DFT results

r2SCAN+rVV10 predicts that Be-doped layered hexagonal Zn0.67Mg0.33O (4.17% of cation sites, layers held flat) (0 GPa, Zn30Mg16Be2O48 quasirandom supercell, single configuration) has an effective coordination number of Zn of 4.5, a mean bond length of Zn of 2.028 Å, an effective coordination number of Mg of 4.7, a mean bond length of Mg of 2.023 Å, an effective coordination number of Be of 3.0 and a mean bond length of Be of 1.655 Å.
r2SCAN+rVV10 predicts that halite-type ZnO with calcium replacing 16.7% of the host cations (0 GPa, Zn40Ca8O48 quasirandom supercell, single configuration) has an effective coordination number of Zn of 5.8, a mean bond length of Zn of 2.142 Å, an effective coordination number of Ca of 5.9, a mean bond length of Ca of 2.272 Å, an effective coordination number of O of 5.8 and a mean bond length of O of 2.159 Å.
r2SCAN+rVV10 predicts that polar orthorhombic (Pca21) ZrO2 with Zn on 3.12% of the cation sites and compensating vacancies on 1.56% of the O sites (clamped to the polar phase's (111) plane at +2% biaxial strain, in its own lowest orientation, one quasi-random Zr31ZnO63 cell) has an effective coordination number of Zn of 5.0, a mean bond length of Zn of 2.098 Å, an effective coordination number of Zr of 6.5, a mean bond length of Zr of 2.149 Å, an effective coordination number of O of 3.3 and a mean bond length of O of 2.149 Å.
r2SCAN+rVV10 gives silicon-doped rocksalt Zn0.67Mg0.33O, dopant site fraction 2.08%, compensating cation-vacancy site fraction 2.08% (0 GPa, Zn30Mg16SiO48 quasirandom supercell, single configuration) an effective coordination number of Zn of 5.9, a mean bond length of Zn of 2.120 Å, an effective coordination number of Mg of 5.9, a mean bond length of Mg of 2.097 Å, an effective coordination number of Si of 5.8 and a mean bond length of Si of 1.826 Å.
r2SCAN+rVV10 gives layered hexagonal (held flat) ZnO with Cd on 25% of the cation sites (clamped to the wurtzite phase's (0001) plane at 0% biaxial strain, one quasi-random Zn36Cd12O48 cell) an effective coordination number of Zn of 3.4, a mean bond length of Zn of 1.928 Å, an effective coordination number of Cd of 4.3, a mean bond length of Cd of 2.175 Å, an effective coordination number of O of 3.3 and a mean bond length of O of 1.968 Å.
r2SCAN+rVV10 predicts that aluminum-doped rocksalt ZnO, dopant site fraction 12.5%, compensating cation-vacancy site fraction 6.25% (0 GPa, Zn39Al6O48 quasirandom supercell, single configuration) has an effective coordination number of Zn of 5.7, a mean bond length of Zn of 2.110 Å, an effective coordination number of Al of 5.8, a mean bond length of Al of 1.931 Å, an effective coordination number of O of 5.3 and a mean bond length of O of 2.075 Å.
r2SCAN+rVV10 gives antipolar o-ZrO2 (Pbca) with 6.25% of cation sites occupied by Zn and 6.25% by Mo (0 GPa, Zr28Zn2Mo2O64 quasirandom supercell, single configuration) an effective coordination number of Zn of 5.9, a mean bond length of Zn of 2.153 Å, an effective coordination number of Zr of 6.7, a mean bond length of Zr of 2.143 Å, an effective coordination number of Mo of 6.4 and a mean bond length of Mo of 1.971 Å.